Simulation summary

ωB97X-D3(BJ) gives gaseous Si(NiPr2) (name: (diisopropylamido)silicon) a Hirshfeld charge on the Si atom of 0.04 e, a Hirshfeld charge on the diisopropylamido ligand of -0.03 e, a Hirshfeld spin population on the Si atom of 0.84 and a Hirshfeld spin population on the diisopropylamido ligand of 0.16. ωB97X-D3(BJ) predicts that gaseous SiF(NMe2)2 (name: bis(dimethylamido)fluorosilicon) has a Hirshfeld charge on the Si atom of 0.36 e, a Hirshfeld charge on the F atom of -0.22 e, a least positive Hirshfeld charge on one dimethylamido ligand of -0.08 e, a most positive Hirshfeld charge on one dimethylamido ligand of -0.06 e, a Hirshfeld spin population on the Si atom of 0.69 and a Hirshfeld spin population on the F atom of 0.06. ωB97X-D3(BJ) gives gaseous SiF3(NCO)⁻ (doublet, anion of: trifluoro(isocyanato)silane) a Hirshfeld charge on the Si atom of 0.52 e, a Hirshfeld charge on each F atom of -0.23 e, a Hirshfeld charge on the isocyanato ligand of -0.82 e, a Hirshfeld spin population on the Si atom of 0.05, a Hirshfeld spin population on each F atom of 0.00 and a Hirshfeld spin population on the isocyanato ligand of 0.95. ωB97X-D3(BJ) predicts that gaseous SiPhCl2⁺ (singlet, cation of: dichloro(phenyl)silicon) has a Hirshfeld charge on the Si atom of 0.59 e, a Hirshfeld charge on the phenyl ligand of 0.27 e and a Hirshfeld charge on each Cl atom of 0.07 e. ωB97X-D3(BJ) predicts that gaseous SiPh(OMe)2 (name: dimethoxo(phenyl)silicon) has a Hirshfeld charge on the Si atom of 0.36 e, a Hirshfeld charge on the phenyl ligand of -0.08 e, a Hirshfeld charge on each methoxo ligand of -0.14 e, a Hirshfeld spin population on the Si atom of 0.68, a Hirshfeld spin population on the phenyl ligand of 0.11 and a Hirshfeld spin population on each methoxo ligand of 0.1. ωB97X-D3(BJ) gives gaseous Si(OH)(OEt)3⁺ (doublet, cation of: triethoxy(hydroxy)silane) a Hirshfeld charge on the Si atom of 0.61 e, a Hirshfeld charge on the hydroxo ligand of -0.07 e, a least positive Hirshfeld charge on one ethoxo ligand of 0.00 e, a most positive Hirshfeld charge on one ethoxo ligand of 0.47 e, a Hirshfeld spin population on the Si atom of 0.01 and a Hirshfeld spin population on the hydroxo ligand of 0.01. ωB97X-D3(BJ) predicts that gaseous SiFBr2⁺ (singlet, cation of: dibromofluorosilyl radical) has a Hirshfeld charge on the Si atom of 0.67 e, a Hirshfeld charge on the F atom of -0.10 e and a Hirshfeld charge on each Br atom of 0.22 e. ωB97X-D3(BJ) gives gaseous Si(OEt)4 (name: tetraethoxysilane (TEOS)) a Hirshfeld charge on the Si atom of 0.54 e and a Hirshfeld charge on each ethoxo ligand of -0.14 e. ωB97X-D3(BJ) gives gaseous SiCl3(OCH2CF3) (name: trichloro(2,2,2-trifluoroethoxy)silane) a Hirshfeld charge on the Si atom of 0.41 e, a least positive Hirshfeld charge on one Cl atom of -0.09 e, a most positive Hirshfeld charge on one Cl atom of -0.07 e and a Hirshfeld charge on the 2,2,2-trifluoroethoxo ligand of -0.16 e. ωB97X-D3(BJ) gives gaseous SiF3(OtBu)⁺ (doublet, cation of: (tert-butoxy)trifluorosilane) a Hirshfeld charge on the Si atom of 0.72 e, a least positive Hirshfeld charge on one F atom of -0.15 e, a most positive Hirshfeld charge on one F atom of -0.14 e, a Hirshfeld charge on the tert-butoxo ligand of 0.72 e, a Hirshfeld spin population on the Si atom of 0.02 and a Hirshfeld spin population on each F atom of 0.00. ωB97X-D3(BJ) predicts that gaseous SiEt⁻ (triplet, anion of: ethylsilicon) has a Hirshfeld charge on the Si atom of -0.62 e, a Hirshfeld charge on the ethyl ligand of -0.38 e, a Hirshfeld spin population on the Si atom of 1.74 and a Hirshfeld spin population on the ethyl ligand of 0.26. ωB97X-D3(BJ) gives gaseous SiH2⁻ (doublet, anion of: silylene) a Hirshfeld charge on the Si atom of -0.64 e, a Hirshfeld charge on each H atom of -0.18 e, a Hirshfeld spin population on the Si atom of 0.92 and a Hirshfeld spin population on each H atom of 0.04. ωB97X-D3(BJ) gives gaseous SiH2F(NsBu2) (name: (di-sec-butylamino)fluorosilane) a Hirshfeld charge on the Si atom of 0.41 e, a Hirshfeld charge on each lone H on the central Si of -0.08 e, a Hirshfeld charge on the F atom of -0.22 e and a Hirshfeld charge on the di-sec-butylamido ligand of -0.03 e. ωB97X-D3(BJ) gives gaseous Si(OMe)2(OtBu)⁺ (singlet, cation of: (tert-butoxo)dimethoxosilicon) a Hirshfeld charge on the Si atom of 0.80 e, a Hirshfeld charge on each methoxo ligand of 0.04 e and a Hirshfeld charge on the tert-butoxo ligand of 0.12 e. ωB97X-D3(BJ) predicts that gaseous SiHFI2⁺ (doublet, cation of: fluorodiiodosilane) has a Hirshfeld charge on the Si atom of 0.46 e, a Hirshfeld charge on the H atom of 0.01 e, a Hirshfeld charge on the F atom of -0.14 e, a Hirshfeld charge on each I atom of 0.33 e, a Hirshfeld spin population on the Si atom of 0.01 and a Hirshfeld spin population on the H atom of 0.00. ωB97X-D3(BJ) predicts that gaseous Si(CF3)Cl3⁻ (doublet, anion of: trichloro(trifluoromethyl)silane) has a Hirshfeld charge on the Si atom of 0.13 e, a Hirshfeld charge on the trifluoromethyl ligand of -0.29 e, a least positive Hirshfeld charge on one Cl atom of -0.31 e, a most positive Hirshfeld charge on one Cl atom of -0.22 e, a Hirshfeld spin population on the Si atom of 0.54 and a Hirshfeld spin population on the trifluoromethyl ligand of 0.03. ωB97X-D3(BJ) gives gaseous Si(iPr)Cl2 (name: dichloro(isopropyl)silicon) a Hirshfeld charge on the Si atom of 0.28 e, a Hirshfeld charge on the isopropyl ligand of -0.02 e, a Hirshfeld charge on each Cl atom of -0.13 e, a Hirshfeld spin population on the Si atom of 0.69, a Hirshfeld spin population on the isopropyl ligand of 0.12 and a Hirshfeld spin population on each Cl atom of 0.10. ωB97X-D3(BJ) gives gaseous SiCl3(O2CH)⁺ (doublet, cation of: trichloro(formato)silane) a Hirshfeld charge on the Si atom of 0.48 e, a least positive Hirshfeld charge on one Cl atom of 0.03 e, a most positive Hirshfeld charge on one Cl atom of 0.15 e, a Hirshfeld charge on the formato ligand of 0.30 e, a Hirshfeld spin population on the Si atom of 0.01 and a lowest Hirshfeld spin population on one Cl atom of 0.00. ωB97X-D3(BJ) predicts that gaseous Si(NHtBu)2⁺ (doublet, cation of: bis(tert-butylamido)silicon) has a Hirshfeld charge on the Si atom of 0.57 e, a Hirshfeld charge on each tert-butylamido ligand of 0.21 e, a Hirshfeld spin population on the Si atom of 0.67 and a Hirshfeld spin population on each tert-butylamido ligand of 0.17. ωB97X-D3(BJ) predicts that gaseous Si(OMe) (name: methoxosilicon) has a Hirshfeld charge on the Si atom of 0.14 e, a Hirshfeld charge on the methoxo ligand of -0.14 e, a Hirshfeld spin population on the Si atom of 0.89 and a Hirshfeld spin population on the methoxo ligand of 0.11. ωB97X-D3(BJ) gives gaseous SiHFCl2⁺ (doublet, cation of: dichlorofluorosilane) a Hirshfeld charge on the Si atom of 0.61 e, a Hirshfeld charge on the H atom of 0.02 e, a Hirshfeld charge on the F atom of -0.12 e, a Hirshfeld charge on each Cl atom of 0.24 e, a Hirshfeld spin population on the Si atom of 0.01 and a Hirshfeld spin population on the H atom of 0.00. ωB97X-D3(BJ) gives gaseous SiH2FBr⁻ (doublet, anion of: bromofluorosilane) a Hirshfeld charge on the Si atom of 0.06 e, a Hirshfeld charge on each H atom of -0.12 e, a Hirshfeld charge on the F atom of -0.31 e, a Hirshfeld charge on the Br atom of -0.51 e, a Hirshfeld spin population on the Si atom of 0.67 and a Hirshfeld spin population on each H atom of 0.03. ωB97X-D3(BJ) predicts that gaseous SiFI⁺ (doublet, cation of: fluoroiodosilylene) has a Hirshfeld charge on the Si atom of 0.73 e, a Hirshfeld charge on the F atom of -0.09 e, a Hirshfeld charge on the I atom of 0.36 e, a Hirshfeld spin population on the Si atom of 0.62, a Hirshfeld spin population on the F atom of 0.07 and a Hirshfeld spin population on the I atom of 0.31. ωB97X-D3(BJ) predicts that gaseous SiH3(NCO) (name: (isocyanato)silane) has a Hirshfeld charge on the Si atom of 0.41 e, a Hirshfeld charge on each H atom of -0.07 e and a Hirshfeld charge on the isocyanato ligand of -0.22 e.